Simulation summary

* reaction Ru(EtCp)(dmpd)* + O* → Ru(CH3C(CH2)CHC(CH2)CH2)(EtCp)* + OH* on Ru(10-15), dmpd: 2,4-dimethylpentadienyl: harmonic transition-state theory on r²SCAN+rVV10//rev-vdW-DF2 (remark: the same calculation in rev-vdW-DF2 missed its lab check on barriers; the barrier may be too low, as DFT didn't follow the whole path; the barrier may be far too high, as the path may not begin at the reactant's lowest pose) log10 of the forward reaction rate per site in s⁻¹ at unit coverages and 200 °C -10.0, log10 of the forward reaction rate per site in s⁻¹ at unit coverages and 300 °C -6.3, log10 of the forward reaction rate per site in s⁻¹ at unit coverages and 400 °C -3.6, log10 of the reverse rate coefficient in s⁻¹ per surface site at 300 °C, for unit coverages of the reacting species -15.3